We ran GGA-PBEsol on Sc7Rh2Se2 (Imm2) and found that its density of states within about 0.4 eV of the Fermi level is 0.821 states/eV per atom, its shear modulus (Hill average) is 41.83 GPa, its Young's modulus (Hill average) is 109.0 GPa, its Poisson's ratio (Hill average) is 0.303, its longitudinal speed of sound in a polycrystal is 5.318 km/s and its transverse speed of sound in a polycrystal is 2.828 km/s. When Rh substituting for Co in PdCoO2 delafossite (1 in 7) is calculated with r²SCAN+rVV10, the density of states within about 0.4 eV of the Fermi level is 0.178 states/eV per atom.